Calculations on the reaction P-O + HBr → P-Br + H-O of one molecule with one P-O bond in PSG with a 1:8 P:Si atomic ratio (modeled as Si32P4O74) (at a representative 1.54 Å P–O bond, attacked P coordinated by 4 O, leaving O by 1 P and 1 Si, P–O–Si angle 157°) with transition-state theory on r2SCAN+rVV10 (remark: not checked against measurements; the glass is a bond-switching model; rough, as the saddle's unstable mode wasn't resolved; no tunnelling or back reaction) yield a log10 of the prefactor in s⁻¹ (including the zero-point term, 900 °C) of 11.1. Calculations on the reaction Si-O + HCl → Si-Cl + H-O of one molecule with one Si-O bond in compacted SiO2 glass (site selected as typical, Si–O distance 1.62 Å, first shell of 4 O for the attacked Si and 2 Si for the leaving O, Si–O–Si = 139°) with transition-state theory on r2SCAN+rVV10 (remark: not checked against measurements; the glass is a bond-switching model; the attacked bond doesn't fully break; no tunnelling or back reaction) yield a log10 of the prefactor in s⁻¹ (including the zero-point term, 900 °C) of 13.1. Calculations on the reaction Zn-O + H2O → Zn-OH + H-O of one molecule with one Zn-O bond in amorphous ZnSnO3 (at one 1.98 Å bond picked for a low product, with the attacked Zn bonded to 5 O, and the leaving O to 2 Zn and 2 Sn at angles of 94°, 102° and 108° to the bond) with transition-state theory on r2SCAN+rVV10 (remark: not checked against measurements; a learned potential made the glass; other bonds change too; includes the molecule's move from another atom, where it may react more easily; the attacked bond doesn't fully break; no tunnelling or back reaction) yield a log10 of the prefactor in s⁻¹ (including the zero-point term, 25 °C) of 14.9, a log10 of the prefactor in s⁻¹ (including the zero-point term, 400 °C) of 14.0 and a log10 of the prefactor in s⁻¹ (including the zero-point term, 900 °C) of 13.7. Calculations on the reaction Si-H + HCl → Si-Cl + H2 of one molecule with one Si-H bond in hydrogenated amorphous silicon carbon nitride (SiCN:H) with 21 at.% H (model composition Si46N32C26H28) (single representative bond, r = 1.5 Å, attacked Si: r(Si-H) = 1.50 Å, r(Si-C) = 1.78/1.82/1.97 Å, leaving H: bound to 1 Si) with transition-state theory on r2SCAN+rVV10 (remark: not checked against measurements; the glass is a bond-switching model; other bonds change too; no tunnelling or back reaction) yield a log10 of the prefactor in s⁻¹ (including the zero-point term, 25 °C) of 12.6, a log10 of the prefactor in s⁻¹ (including the zero-point term, 400 °C) of 12.5 and a log10 of the prefactor in s⁻¹ (including the zero-point term, 900 °C) of 12.5. With transition-state theory on r2SCAN+rVV10, we obtain for the reaction Si-F + H2S → Si-SH + HF of one molecule with one Si-F bond in FSG dielectric (SiOF) with [F] = 7 at.% (Si36F8O68) (single representative bond, r = 1.58 Å, attacked Si: r(Si-F) = 1.58 Å, r(Si-O) = 1.60/1.60/1.62 Å, leaving F: bound to 1 Si) (remark: not checked against measurements; the glass is a bond-switching model; no tunnelling or back reaction) a log10 of the prefactor in s⁻¹ (including the zero-point term, 25 °C) of 12.4, a log10 of the rate constant in s⁻¹ (once the molecule is beside the bond, 400 °C) of -4.7, a log10 of the rate per bond in s⁻¹ (in equilibrium with the gas at 1 bar, 400 °C) of -7.8, a log10 of the prefactor in s⁻¹ (including the zero-point term, 400 °C) of 11.7, a log10 of the rate constant in s⁻¹ (once the molecule is beside the bond, 900 °C) of 2.0 and a log10 of the rate per bond in s⁻¹ (in equilibrium with the gas at 1 bar, 900 °C) of -2.1. With transition-state theory on r2SCAN+rVV10, we obtain for the reaction Ge-Ge + H2 → Ge-H + H-Ge of one molecule with one Ge-Ge bond in non-crystalline GeSe (attack at Ge bearing 2 Se and 2 Ge, leaving Ge bearing 2 Se and 2 Ge at 92°, 114° and 116° to the reacting bond, one 2.65 Å bond chosen for low transition-state energy) (remark: not checked against measurements; a learned potential made the glass; no tunnelling or back reaction) a log10 of the prefactor in s⁻¹ (including the zero-point term, 25 °C) of 13.0, a log10 of the rate constant in s⁻¹ (once the molecule is beside the bond, 400 °C) of 5.4, a log10 of the rate per bond in s⁻¹ (in equilibrium with the gas at 1 bar, 400 °C) of -2.2, a log10 of the prefactor in s⁻¹ (including the zero-point term, 400 °C) of 12.7, a log10 of the rate constant in s⁻¹ (once the molecule is beside the bond, 900 °C) of 8.4 and a log10 of the rate per bond in s⁻¹ (in equilibrium with the gas at 1 bar, 900 °C) of 2.0. Calculations on the reaction Si-Si + HBr → Si-Br + H-Si of one molecule with one Si-Si bond in Si40O70 model of amorphous SiOₓ with x = 1.75 (attack at Si bearing 3 O and 1 Si, leaving Si bearing 3 O and 1 Si at 107°, 110° and 112° to the reacting bond, one 2.37 Å bond chosen for low transition-state energy) with transition-state theory on r2SCAN+rVV10 (remark: not checked against measurements; the glass is a bond-switching model; other bonds change too; no tunnelling or back reaction) yield a log10 of the prefactor in s⁻¹ (including the zero-point term, 25 °C) of 12.9, a log10 of the rate constant in s⁻¹ (once the molecule is beside the bond, 400 °C) of 4.6, a log10 of the rate per bond in s⁻¹ (in equilibrium with the gas at 1 bar, 400 °C) of -1.7, a log10 of the prefactor in s⁻¹ (including the zero-point term, 400 °C) of 12.7, a log10 of the rate constant in s⁻¹ (once the molecule is beside the bond, 900 °C) of 8.0 and a log10 of the rate per bond in s⁻¹ (in equilibrium with the gas at 1 bar, 900 °C) of 1.4. With transition-state theory on r2SCAN+rVV10, we obtain for the reaction Zn-O + H2 → Zn-H + H-O of one molecule with one Zn-O bond in non-crystalline Zn2SiO4 (at one representative 1.94 Å Zn–O bond, attacked Zn coordinated by 4 O, leaving O by 1 Si and 2 Zn at 101° and 134° to that bond) (remark: not checked against measurements; a learned potential made the glass; other bonds change too; reducing the cations instead may be far more favourable; no tunnelling or back reaction) a log10 of the prefactor in s⁻¹ (including the zero-point term, 25 °C) of 13.3, a log10 of the prefactor in s⁻¹ (including the zero-point term, 400 °C) of 12.8 and a log10 of the prefactor in s⁻¹ (including the zero-point term, 900 °C) of 12.5. Calculations on the reaction Si-O + H2S → Si-SH + H-O of one molecule with one Si-O bond in non-crystalline La2Si2O7 (site selected as typical, Si–O distance 1.66 Å, first shell of 4 O for the attacked Si and 2 Si for the leaving O, Si–O–Si = 118°) with transition-state theory on r2SCAN+rVV10 (remark: not checked against measurements; a learned potential made the glass; other bonds change too; the highest of 2 saddles; includes the molecule's move from another atom, where it may react more easily; rough, as the saddle's unstable mode wasn't resolved; a higher saddle may lie on the way; no tunnelling or back reaction) yield a log10 of the prefactor in s⁻¹ (including the zero-point term, 25 °C) of 12.2, a log10 of the prefactor in s⁻¹ (including the zero-point term, 400 °C) of 12.6 and a log10 of the prefactor in s⁻¹ (including the zero-point term, 900 °C) of 12.7. With transition-state theory on r2SCAN+rVV10, we obtain for the reaction B-O + HCl → B-Cl + H-O of one molecule with one B-O bond in borosilicate glass with an atomic ratio B:Si = 4:15 (modeled as Si30B8O72) (one reaction site chosen for a low transition state: 1.37 Å bond, attacked B 3-fold coordinated by O, leaving O linked to 1 B and 1 Si at 130° from the bond) (remark: not checked against measurements; the glass is a bond-switching model; the attacked bond doesn't fully break; no tunnelling or back reaction) a log10 of the prefactor in s⁻¹ (including the zero-point term, 25 °C) of 12.3, a log10 of the rate constant in s⁻¹ (once the molecule is beside the bond, 400 °C) of 5.4, a log10 of the rate per bond in s⁻¹ (in equilibrium with the gas at 1 bar, 400 °C) of 2.2, a log10 of the prefactor in s⁻¹ (including the zero-point term, 400 °C) of 12.0, a log10 of the rate constant in s⁻¹ (once the molecule is beside the bond, 900 °C) of 8.1 and a log10 of the rate per bond in s⁻¹ (in equilibrium with the gas at 1 bar, 900 °C) of 3.8. Calculations on the reaction Si-O + H2S → Si-SH + H-O of one molecule with one Si-O bond in organosilicate glass (SiCOH) with one methyl group to three Si (modelled as Si30C10O55H30) (at one 1.62 Å bond picked as typical, with the attacked Si bonded to 4 O, and the leaving O to 2 Si at an angle of 137° to the bond) with transition-state theory on r2SCAN+rVV10 (remark: not checked against measurements; the glass is a bond-switching model; rough, as the saddle's unstable mode wasn't resolved; the attacked bond doesn't fully break; no tunnelling or back reaction) yield a log10 of the prefactor in s⁻¹ (including the zero-point term, 900 °C) of 11.9.